DFT results

Crystal  System  Functional  Figure of merit zT at 600 K and optimal electron doping, with κl scaled from its 300 K value
zinc-blende cadmium(II) telluride  temperature: 300  derived from AMSET without the carriers' screening of phonons (r2SCAN's bands fitted to HSE06's, with spin-orbit coupling), and from the phonons' Boltzmann equation (r2SCAN+rVV10)  0.114